Computed values

Compound	System	Functional	Remark	Result
amorphous SiO2 on β-Ga2O3(010)	model's 12 Ga atoms bonded to five O in the β-Ga2O3 in a stack	PBEsol on HSE06 geometries	atoms' shifts narrowly missed their lab check; one small model of the interface	mean initial-state Ga 2p binding-energy shift (relative to the mean line inside the β-Ga2O3) 0.11 eV; lowest initial-state Ga 2p binding-energy shift (relative to the mean line inside the β-Ga2O3) -0.40 eV; highest initial-state Ga 2p binding-energy shift (relative to the mean line inside the β-Ga2O3) 0.61 eV
a-Al2O3/a-InGa3Zn2O8 stack	model's 11 Ga atoms bonded to five O in the amorphous InGa3Zn2O8 in a stack	PBEsol on HSE06 geometries	atoms' shifts narrowly missed their lab check; one small model of the interface	mean initial-state Ga 2p binding energy shift relative to the average in the amorphous InGa3Zn2O8 interior -0.07 eV; minimum Ga 2p binding energy shift without final-state screening, measured from the average line inside the amorphous InGa3Zn2O8 -0.26 eV; highest initial-state Ga 2p binding energy shift with respect to the average inside the a-InGa3Zn2O8 0.31 eV